Calculated properties

With r2SCAN+rVV10, we obtain for Cl3I4Nb3Te in P3m1, trigonal a nearest-neighbour Nb–Cl distance of 2.44 angstrom, a nearest-neighbour Nb–Te distance of 2.70 angstrom and a nearest-neighbour Nb–I distance of 2.88 angstrom.
With DFT (r2SCAN), we obtain for trirutile O6Ta2Zn a nearest-neighbour Ta–O distance of 1.98 angstrom and a nearest-neighbour Zn–O distance of 2.08 angstrom.
With r2SCAN+rVV10, we obtain for schmitterite (O5TeU) a nearest-neighbour U–O distance of 1.79 angstrom and a nearest-neighbour Te–O distance of 1.91 angstrom.
With r2SCAN+rVV10, we obtain for BaCaISb in R-3m, rhombohedral a nearest-neighbour Ca–Sb distance of 3.14 angstrom and a nearest-neighbour Ba–I distance of 3.42 angstrom.
With r2SCAN+rVV10, we obtain for zinc telluride (ZnTe) in R-3m, rhombohedral a nearest-neighbour Zn–Te distance of 2.64 angstrom.
Calculations on calcium iron oxide (CaFe4O6) in Cmcm, orthorhombic with r2SCAN+U yield a nearest-neighbour Fe–O distance of 1.93 angstrom and a nearest-neighbour Ca–O distance of 2.30 angstrom.
Calculations on tetragonal F2Pd with DFT (r2SCAN) yield a nearest-neighbour Pd–F distance of 2.15 angstrom.
Calculations on Br6SbTl3 in P4_2/m, tetragonal with r2SCAN+rVV10 yield a nearest-neighbour Sb–Br distance of 2.79 angstrom and a nearest-neighbour Tl–Br distance of 3.26 angstrom.
With r2SCAN+U, we obtain for Ni5O6 in C2/m a nearest-neighbour Ni–O distance of 1.88 angstrom.
Calculations on barium bismuth oxide (Ba6Bi3O2) in I4/mmm, tetragonal with r2SCAN+rVV10 yield a nearest-neighbour Ba–O distance of 2.53 angstrom and a nearest-neighbour Ba–Bi distance of 3.60 angstrom.
Calculations on ZnCr2O4 in Fd-3m with r2SCAN+U yield a nearest-neighbour Zn–O distance of 1.96 angstrom and a nearest-neighbour Cr–O distance of 1.99 angstrom.
Calculations on platinum telluride (PtTe) in R-3m, rhombohedral with r2SCAN+rVV10 yield a nearest-neighbour Pt–Te distance of 2.60 angstrom.
With DFT (r2SCAN), we obtain for strontium bismuth oxide (Sr3BiO6) in R-3, rhombohedral a nearest-neighbour Bi–O distance of 2.11 angstrom and a nearest-neighbour Sr–O distance of 2.46 angstrom.
With r2SCAN+rVV10, we obtain for chromium titanium sulfide (CrTiS4) in C2/m, monoclinic a nearest-neighbour Cr–S distance of 2.37 angstrom and a nearest-neighbour Ti–S distance of 2.39 angstrom.
Calculations on copper vanadium oxide (Cu2V6O15) in P-1, triclinic with DFT (r2SCAN) yield a nearest-neighbour V–O distance of 1.62 angstrom and a nearest-neighbour Cu–O distance of 1.83 angstrom.
With r2SCAN+U, we obtain for titanium vanadium oxide (TiV7O12) in P1, triclinic a nearest-neighbour Ti–O distance of 1.89 angstrom and a nearest-neighbour V–O distance of 1.94 angstrom.